formula; case; theory; remark; E_th (thermochemical, 0 K) [eV]
the gas-phase dissociative ionization e⁻ + InMe2(vinyl) → InMe(vinyl)⁺ + CH3 + 2 e⁻; -; ωB97M-V//ωB97X-D3(BJ); not checked against measurements; 8.65
gas-phase dissociative electron attachment e⁻ + Mg(iPr)Cl → Mg(iPr)⁻ + Cl; -; r2SCAN-D4//ωB97X-D3(BJ); not checked against measurements; 3.96
gas-phase ion-pair formation e⁻ + GeCl2(thf) → GeCl2⁻ + THF⁺ + e⁻; thf: tetrahydrofuran; B2GP-PLYP-D3(BJ)//ωB97X-D3(BJ); not checked against measurements; 8.77
the gas-phase dissociative electron attachment e⁻ + AlMe2(GeH3) → AlMe(GeH3) + CH3⁻; -; r2SCAN-D4//ωB97X-D3(BJ); not checked against measurements; 3.31
gas-phase dissociative electron attachment e⁻ + GaMe2(SiCl3) → GaMe(SiCl3) + CH3⁻; -; r2SCAN-D4//ωB97X-D3(BJ); not checked against measurements; 3.05
gas-phase dissociative ionization e⁻ + SiHMe3 → SiHMe2⁺ + CH3 + 2 e⁻; -; CCSD(T)//ωB97X-D3(BJ); not checked against measurements; 10.62
gas-phase electron-impact dissociative ionization e + Pd(CO)₂ → Pd(CO)⁺ + CO + 2e; -; r2SCAN-D4//ωB97X-D3(BJ); not checked against measurements; 10.43
the gas-phase dissociative electron attachment e⁻ + Al(vinyl) → Al + C2H3⁻; -; r2SCAN-D4//ωB97X-D3(BJ); not checked against measurements; 2.70
dissociative ionization of gas-phase CF₂Br₂ by electron impact to give CFBr₂⁺ + F + 2e⁻; -; PBE0-D3(BJ)//ωB97X-D3(BJ); -; 12.72
gas-phase dissociative electron attachment e⁻ + BH2(NHtBu) → BH(NHtBu)⁻ + H; -; CCSD(T)//ωB97X-D3(BJ); not checked against measurements; 4.50
gas-phase dissociative ionization e⁻ + SbH2(vinyl) → SbH2⁺ + C2H3 + 2 e⁻; -; CCSD(T)//ωB97X-D3(BJ); not checked against measurements; 11.31
ZrHF₂ + F⁺ + 2e⁻ channel in the electron ionization of gas-phase ZrHF₃; -; B2GP-PLYP-D3(BJ)//ωB97X-D3(BJ); not checked against measurements; 24.20
the gas-phase dissociative ionization e⁻ + Me2NNH2 → NMe2⁺ + NH2 + 2 e⁻; parent molecule: 1,1-dimethylhydrazine; B2GP-PLYP-D3(BJ)//ωB97X-D3(BJ); "this method's mean absolute error is over its lab check's limit; a ground state's spin is unsure; the ion is taken intact, though it has a lower isomer"; 11.30
gas-phase dissociative ionization e⁻ + InMe2(NMe3) → InMe2⁺ + NMe3 + 2 e⁻; -; ωB97M-V//ωB97X-D3(BJ); not checked against measurements; 6.50
gas-phase ion-pair formation e⁻ + InMe(OH)2 → InMe(OH)⁺ + OH⁻ + e⁻; -; r2SCAN-D4//ωB97X-D3(BJ); not checked against measurements; 8.71
the gas-phase dissociative ionization e⁻ + GeHMeCl → GeMeCl + H⁺ + 2 e⁻; -; r2SCAN-D4//ωB97X-D3(BJ); not checked against measurements; 15.57
gas-phase electron-impact dissociative ionization e + Al(O₂CH)₂ → Al(O₂CH)⁺ + O₂CH + 2e; -; ωB97M-V//ωB97X-D3(BJ); not checked against measurements; 12.07
the gas-phase dissociative electron attachment e⁻ + Ge(OH)(dmamp) → Ge(dmamp) + OH⁻; dmamp: 1-dimethylamino-2-methyl-2-propoxo; PBE0-D3(BJ)//ωB97X-D3(BJ); not checked against measurements; 2.69
gas-phase dissociative ionization e⁻ + RhMe2 → RhMe⁺ + CH3 + 2 e⁻; -; r2SCAN-D4//ωB97X-D3(BJ); not checked against measurements; 10.34
gas-phase dissociative ionization e⁻ + HfCp2F2 → HfCp2F + F⁺ + 2 e⁻; -; ωB97M-V//ωB97X-D3(BJ); not checked against measurements; 23.71
gas-phase dissociative ionization e⁻ + tBuOH → OtBu + H⁺ + 2 e⁻; parent molecule: tert-butanol; B2GP-PLYP-D3(BJ)//ωB97X-D3(BJ); this method's mean absolute error is over its lab check's limit; 18.00
reaction PtBr₄(g) + e⁻ → PtBr₃(g) + Br⁻(g); -; ωB97M-V//ωB97X-D3(BJ); "not checked against measurements; a ground state's spin is unsure"; -2.01
the gas-phase dissociative electron attachment e⁻ + 1,3-C4F6 → CF2CFCCF2⁻ + F; parent molecule: hexafluoro-1,3-butadiene; B2GP-PLYP-D3(BJ)//ωB97X-D3(BJ); not checked against measurements; 2.23
dissociative ionization of gas-phase BF₂(NH₃) by electron impact to give BF(NH₃)⁺ + F + 2e⁻; -; PBE0-D3(BJ)//ωB97X-D3(BJ); not checked against measurements; 12.62